Cs4SiGeS6 (Cm) | optB88-vdW (remark: doubtful) | hole eff. mass (directional harmonic avg.) 1.901 mₑ
NbPd (Pmma, orthorhombic) | DFT (r2SCAN) | calculated density 10.24 g/cm^3 | mean NN distance 2.791 Å | a-axis length 4.581 Å | unit cell dimension b 2.795 Å | unit cell dimension c 5.047 Å | mean Pd-site bond distance (CN = 12) 2.834 Å
BaMgAl (I4/mmm, tetragonal), uniaxial strain ε = -1% along [110] | TM | density of states N(E) averaged over approximately EF ± 0.2 eV 0.677 states/eV per atom | energy difference ΔE with respect to the unstrained lattice 0.453 meV/atom | uniaxial stress (tension positive) -0.499 GPa
HfCuIn (P63/mmc, hexagonal) | DFT (PBEsol) | enthalpy of formation -0.2 eV per atom
barium zincate (Cmcm, orthorhombic) | DFT (PBEsol) | lowest q = 0 optical phonon frequency ν_opt (minus sign if imaginary) 75.36 1/cm | average high-frequency dielectric constant 4.582 | mean long-wavelength refractive index 2.141
K2MnCl4Br2 (I4/mmm, tetragonal), (001) plane strained biaxially by -1.2% | MACE-MPA-0 (machine-learned potential) | energy difference ΔE with respect to the unstrained lattice 0.491 meV/atom | mean in-plane stress σ∥ (positive = tensile) -0.224 GPa
MgLa2O4 (Imma) | hybrid DFT (HSE06) | bulk modulus 97 GPa
RbNaMgO2 (C2/c, monoclinic), (001) plane strained biaxially by +3% | r2SCAN+D3(BJ) | V/N 16 Å³/atom